[r²SCAN+rVV10] Si₀.₅Ge₀.₅(100)-(2×1), each dimer atom carrying one H, after 3.3 HCl per nm² have adsorbed, lateral cell area of 1.23 nm² (remark: a rebuilt layer, which a real surface needn't reach; from a provisional projection; one random arrangement of the alloy): mean H-Si ICOHP for added H bonded to 1 Si = -6.10 eV, ⟨ICOBI⟩(H–Si), added H, CN_Si = 1 = 0.92
[DFT (r2SCAN)] RuTi (#221), F bound to the Ru vacancy, F adjacent to 1 Ru and 4 Ti: closest F-Ru contact = 2.13 Å, closest F-Ti contact = 2.19 Å, distance from F to the nearest ideal Ru lattice site (vacant) = 1.13 Å
[HSEsol] rutile SnO2 (P42/mnm), Nb on Sn's site next to Zn on Sn's site, in its lowest form at each charge (remark: not checked against measurements): relaxation volume in charge state -1 with the Fermi level at the valence band maximum = -0.4 Å3, relaxation volume in charge state -1 with the Fermi level at the conduction band minimum = -9.0 Å3, dΔE_f/dε for (001) in-plane biaxial strain (positive in tension), q = -1, ε_F = 0 at the VBM = -23 meV/%, strain sensitivity of the charged-state formation energy at the VBM, q = -1, uniaxial tensile stress along [100], signed per unit tensile strain = -5 meV/%
[rev-vdW-DF2] reaction Co(CH₂CHCH₂)(CO)₃* → Co(CO)₃* + CH₂CHCH₂* on Co/Si-terminated CoSi(100) precovered with 15.4 H per nm², simulation cell of 1.56 nm² in the surface plane (remark: DFT didn't follow the whole path): r(Co···C) of the scissile bond in the transition structure = 2.75 Å, imaginary frequency of the transition state (magnitude, rigid slab) = 163 cm^-1, net atomic Bader charges summed over the adsorbate in the transition state = -0.56 e, ZPVE correction to the forward barrier height = -0.01 eV
[DFT (r2SCAN)] polar orthorhombic (Pca21) ZrO2, (011) film at 0% biaxial strain, uniform polarization reversal with oxygen crossing the cation planes, through Pbcm (remark: not checked against measurements): ferroelectric switching barrier = 144.7 meV per formula unit, P_s along c (ΔP/2) = 67.8 μC/cm2
[rev-vdW-DF2] SiH3 adsorbed on Ir(211) precovered with 12.8 F per nm², 1.09 nm² cell (remark: the layer rearranges into a higher form than its reference, and a lower one may exist; a pose with a barely broken bond is lower; an adsorbed state may be short-lived): net QTAIM charge on the adsorbate = 1.24 e, work-function difference between the surface with and without the adsorbate = -0.70 eV, largest harmonic frequency of the adsorbed species = 2214 cm^-1
[r²SCAN+rVV10//rev-vdW-DF2] SiH₂I₂* → SiH₂I* + I* on Ni-precovered, Si-terminated NiSi₂(111) (15.6 Ni/nm²), simulation cell of 1.15 nm² in the surface plane (remark: the same calculation in rev-vdW-DF2 missed its lab check on clean surfaces' barriers; it binds differently on the clean surface): ΔΔE_TS (covered − clean, each vs. gas phase) = -2.83 eV
[DD-PBE0 on HSE06 geometries] corundum (alumina), Ag incorporated on the Al sublattice, charge +1, spin 1/2, about C1 symmetry, nucleus: O with 4 Al at 1.84 to 2.01 Å, 4.22 Å from the atom with the most spin: isotropic part of the ¹⁷O hyperfine tensor = -5.79 MHz, electron–nuclear dipolar coupling constant T for ¹⁷O (A∥ = A_iso + 2T) = -2.97 MHz, nuclear quadrupole coupling constant of ¹⁷O = 2.18 MHz, Voronoi atomic spin population ρ = 0.016 electrons
[HSE06 (partly with r²SCAN force constants) + T-matrix] wurtzite aluminum nitride (#186), Mg interstitial, charge-neutral (remark: not checked against measurements): lowest-lying phonon scattering resonance frequency, phase-shift derived, sharp or broad = 4.3 THz
[hybrid DFT (HSE06)] zinc-blende gallium phosphide, Ga-on-P antisite, lowest-energy configuration for each charge state (remark: not checked against measurements): relaxation volume in charge state -1 with the Fermi level at the valence band maximum = 8.5 Å3, relaxation volume in charge state -1 with the Fermi level at the conduction band minimum = 11.8 Å3, dΔE_f/dε for (001) in-plane biaxial strain (positive in tension), q = -1, ε_F = 0 at the VBM = -53 meV/%, dE_f/dε for uniaxial stress ∥ [110] (ε > 0 in tension, q = -1, E_F = E_VBM, min. over orientations) = -48 meV/%, max ∂E_form/∂ε for [110] uniaxial stress, tension positive, maximum taken over orientations, charge state q = -1, ε_F = VBM = -5 meV/%
[r²SCAN with half a core hole] amorphous In-Ga-Zn-O (In:Ga:Zn = 3:2:1), O atom (neighbours Zn at 2.00 Å (which has 4 O), In at 2.08 Å (5 O), In at 2.23 Å (6 O), In at 2.27 Å (6 O)), pristine, quenched model 7, 1 eV broadening, energies calibrated against the measured ZnO peak (remark: not checked against measurements; a learned potential made the glass): O K-edge absorption intensity at the top of peak 1 of 4 (as a cross section) = 1.24 Mb, O K-edge XAS peak cross-section (peak 2 of 4) = 0.82 Mb, O K-edge XANES peak cross-section (peak 3 of 4) = 0.84 Mb, O K-edge NEXAFS peak height (absolute cross section, 4th of 4 peaks) = 0.53 Mb
[optB86b-vdW on r²SCAN geometries] rhodium silicide (#62), vacancy-mediated Zn diffusion, replacing silicon, paired with a silicon vacancy, b the shortest and c the longest axis (remark: not checked against measurements; activation energies built on it missed their lab check): E_m along [010] = 0.74 eV, E_m (3D), upper bound = 1.72 eV, E_saddle,max (solute hops) − E_min (solute–vacancy pair) = 0.63 eV